First-principles data

ScInAl2N4 [R-3m], -3.6% biaxial strain in the (0001) plane by r²SCAN → V/N 9.5 A^3/atom
Cu2TiS3 [C2/m] by mBJ → theoretical VBM–CBM gap 0.59 eV
Ti2AlRh [P4/mmm] by LDA → lowest optical phonon frequency at Γ (imaginary shown as negative) 146.2 cm-1
NaBrF2 [P63/mmc], -1% uniaxial strain along [0001] by rSCAN → V/N 17.7 A^3/atom